First-principles data

Within r2SCAN + harmonic transition-state theory, V_O near the interface of m-HfO2 (001) over amorphous SiO2 (2.2 Å into the amorphous SiO2 from interface 1, total charge 0, reaction: Si-Si + H2O → Si-OH + H-Si) (remark: one path at one site in one model; a route with other bond changes is lower; an end point may not be fully relaxed; may include a change elsewhere in the stack; only H's modes are counted; no tunnelling; not checked against measurements) is found to have a kf,H/kf,D at 125 °C of 4.1, a kf,H/kf,D at 400 °C of 2.5, a reverse-rate isotope ratio, H over D, at T = 125 °C of 2.1 and a reverse-rate isotope ratio, H over D, at T = 400 °C of 1.7.
Within r2SCAN + harmonic transition-state theory, host In-O bond close to the interface of an amorphous SiO2 film on amorphous InGaZnO4 (1.8 Å into the amorphous InGaZnO4 from interface 1, total charge 0, reaction: among the atoms of In-O + HF, a step that breaks In-O, In-O, Zn-O, Zn-F, Zn-O and O-H and forms In-O, In-F, Zn-O, Zn-O and O-H) (remark: one path at one site in one model; a more direct path may be much lower; may include a change elsewhere in the stack; only H's modes are counted; no tunnelling; not checked against measurements) is found to have a kf,H/kf,D at 125 °C of 1.6, a kf,H/kf,D at 400 °C of 1.4, a reverse-rate isotope ratio, H over D, at T = 125 °C of 1.7 and a reverse-rate isotope ratio, H over D, at T = 400 °C of 1.5.
a Ge2O≡Si• center near the interface of HfO2/SiO2 with Si0.75Ge0.25(001) coherently strained to Si (0.4 Å into the Si0.75Ge0.25 from interface 4, the lower (001) face of Si0.75Ge0.25 against SiO2, total charge 0, reaction: Si-F + H2O → Si-OH + HF) was studied in r2SCAN + harmonic transition-state theory (remark: one path at one site in one model; only H's modes are counted; no tunnelling; not checked against measurements), where its kf,H/kf,D at 125 °C equals 3.7, its kf,H/kf,D at 400 °C equals 2.4, its reverse-rate isotope ratio, H over D, at T = 125 °C equals 2.3 and its reverse-rate isotope ratio, H over D, at T = 400 °C equals 1.8.
an O vacancy near the interface of SiO2 on the polar faces of 4H-SiC (0.9 Å into the amorphous SiO2 from interface 1, the Si face, (0001), of 4H-SiC against SiO2, total charge 0, reaction: Si-Si + H2 → Si-H + H-Si) was studied in r2SCAN + harmonic transition-state theory (remark: one path at one site in one model; may include a change elsewhere in the stack; only H's modes are counted; no tunnelling; not checked against measurements), where its kf,H/kf,D at 125 °C equals 2.3, its kf,H/kf,D at 400 °C equals 2.1, its reverse-rate isotope ratio, H over D, at T = 125 °C equals 2.6 and its reverse-rate isotope ratio, H over D, at T = 400 °C equals 1.9.
Within r2SCAN + harmonic transition-state theory, a dangling bond of O3≡Si• type near the SiO2/Si0.75Ge0.25(001) interface (Si0.75Ge0.25 strained to Si) (3.6 Å into the amorphous SiO2 from interface 2, total charge 0, reaction: Si-H + H′2 → Si-H′ + HH′) (remark: one path at one site in one model; only H's modes are counted; no tunnelling; the same calculation in HSE06 missed its lab check) is found to have a kf,H/kf,D at 125 °C of 2.0, a kf,H/kf,D at 400 °C of 2.0, a reverse-rate isotope ratio, H over D, at T = 125 °C of 1.7 and a reverse-rate isotope ratio, H over D, at T = 400 °C of 1.9.
Within r2SCAN + harmonic transition-state theory, a Si dangling bond (backed by three Si, a centre of the Pb family) near the interface of Si2N2O/Si(001) (0.8 Å into the Si from interface 1, total charge 0, reaction: Si-H + H′2 → Si-H′ + HH′) (remark: one path at one site in one model; only H's modes are counted; no tunnelling; the same calculation in HSE06 missed its lab check) is found to have a kf,H/kf,D at 125 °C of 2.7, a kf,H/kf,D at 400 °C of 2.3, a reverse-rate isotope ratio, H over D, at T = 125 °C of 2.6 and a reverse-rate isotope ratio, H over D, at T = 400 °C of 2.2.
a Ga DB (As_2O back-bonded) near Al2O3/In0.5Ga0.5As(001) with cation termination (0.5 Å into the In0.5Ga0.5As from interface 1, the upper cation-terminated (001) face of In0.5Ga0.5As against Al2O3, total charge +1, reaction: Ga-H + H in a bond of the channel → bare Ga + H2) was studied in r2SCAN + harmonic transition-state theory (remark: one path at one site in one model; the bonds that change differ from those named; the reactants have a lower arrangement; only H's modes are counted; no tunnelling; not checked against measurements), where its kf,H/kf,D at 125 °C equals 1.9 and its kf,H/kf,D at 400 °C equals 1.7.
Within r2SCAN + harmonic transition-state theory, a Si dangling bond (backed by three Si) near the interface of HfO2/SiO2 on Si(001) (0.6 Å into the Si from interface 4, the lower (001) face of Si against SiO2, total charge 0, reaction: Si-H → H in one of that atom's back bonds) (remark: one path at one site in one model; only H's modes are counted; no tunnelling; the same calculation in HSE06 missed its lab check) is found to have a kf,H/kf,D at 125 °C of 1.8, a kf,H/kf,D at 400 °C of 1.6, a reverse-rate isotope ratio, H over D, at T = 125 °C of 1.3 and a reverse-rate isotope ratio, H over D, at T = 400 °C of 1.3.